When Eu2H3I (P-3m1, No. 164) is calculated with DFT-HSE06, the lowest zone-centre optic mode frequency (negative when imaginary) is 67.77 1/cm.

We ran DFT-PBEsol on Mo3NP (Cmcm, No. 63) and found that its lowest zone-centre optic mode frequency (negative when imaginary) is -93.48 1/cm.

When L12 TiAl3 (Pm-3m) is calculated with DFT-r2SCAN, the lowest zone-centre optic mode frequency (negative when imaginary) is 272.1 1/cm.

When CuPt4U (F-43m, No. 216) is calculated with PET-OMat-S (machine-learned potential), the lowest zone-centre optic mode frequency (negative when imaginary) is -28.85 1/cm.

We ran PET-OMat-S (machine-learned potential) on BaSrPb (P4/nmm) and found that its lowest zone-centre optic mode frequency (negative when imaginary) is 35.40 1/cm.

We ran DFT-r2SCAN on Ti2ZrN (Cmmm, No. 65) and found that its lowest zone-centre optic mode frequency (negative when imaginary) is 173.0 1/cm.

When ReRh3As4 (Pm, No. 6) is calculated with DFT-PBEsol, the lowest zone-centre optic mode frequency (negative when imaginary) is 94.10 1/cm.

When Al2NiCo (Fm-3m, No. 225) is calculated with EAM (force field), the lowest zone-centre optic mode frequency (negative when imaginary) is 167.4 1/cm.

When Au3Cu2Sb (Cmmm, No. 65) is calculated with DFT-PBEsol, the lowest zone-centre optic mode frequency (negative when imaginary) is 36.34 1/cm.

When PuSb (P4/mmm, No. 123) is calculated with DFT-PBEsol, the lowest zone-centre optic mode frequency (negative when imaginary) is 99.03 1/cm.

When HgF (I4/mmm, No. 139) (at 1.5 GPa) is calculated with vdW-DF-cx, the lowest zone-centre optic mode frequency (negative when imaginary) is 45.08 1/cm.

When Cu2Y2O5 (P42/m, No. 84) is calculated with DFT-PBEsol, the lowest zone-centre optic mode frequency (negative when imaginary) is 103.3 1/cm.

When nickeline (NiAs) (P63/mmc, No. 194) (+2.25% biaxial strain in the (0001) plane) is calculated with DFT-r2SCAN, the lowest zone-centre optic mode frequency (negative when imaginary) is 84.97 1/cm.

When VTiMo2O8 (Cmmm, No. 65) is calculated with PET-OMat-S (machine-learned potential) (remark: not the ground state; doubtful: it relaxed to a cell whose proportions differ from the given one's by over 8%), the lowest zone-centre optic mode frequency (negative when imaginary) is 84.83 1/cm.

When GaSnNi4Ti2 (P4/mmm, No. 123) is calculated with PET-OMat-S (machine-learned potential), the lowest zone-centre optic mode frequency (negative when imaginary) is 73.69 1/cm.

When ZnCa2O2I2 (C2/m, No. 12) is calculated with DFT-PBEsol, the lowest zone-centre optic mode frequency (negative when imaginary) is 55.24 1/cm, the optical absorption threshold at 10 per micron is 4.075 eV, the reflectivity at 589 nm is 16.73 %, the n at 589 nm is 2.384, the k at 589 nm is 0.000 and the n at 193 nm is 2.226.

We ran DFT-r2SCAN on In2ScPd3 (P4/mmm) and found that its lowest zone-centre optic mode frequency (negative when imaginary) is 68.02 1/cm.

We ran MACE-MPA-0 (machine-learned potential) on Pr2S2Te (I4/mmm, No. 139) and found that its lowest zone-centre optic mode frequency (negative when imaginary) is -63.36 1/cm.

We ran PET-OMat-S (machine-learned potential) on MgCd3SSe3 (P3m1) and found that its lowest zone-centre optic mode frequency (negative when imaginary) is 29.93 1/cm.

We ran SevenNet-0 (machine-learned potential) on Al2Sc2YN5 (R3m, No. 160) and found that its lowest zone-centre optic mode frequency (negative when imaginary) is 81.23 1/cm.

When C3H12GaN (R3m, No. 160) (at 8 GPa) is calculated with vdW-DF3-opt1, the lowest zone-centre optic mode frequency (negative when imaginary) is -273.2 1/cm.

We ran MACE-MPA-0 (machine-learned potential) on Bi4AuPd2 (R-3m, No. 166) and found that its lowest zone-centre optic mode frequency (negative when imaginary) is 36.11 1/cm.

When YZr2Se4 (P2/m, No. 10) is calculated with MACE-MPA-0 (machine-learned potential), the lowest zone-centre optic mode frequency (negative when imaginary) is -33.50 1/cm.

We ran rVV10 on monoclinic CBr4 (C2/c) and found that its lowest zone-centre optic mode frequency (negative when imaginary) is 13.93 1/cm.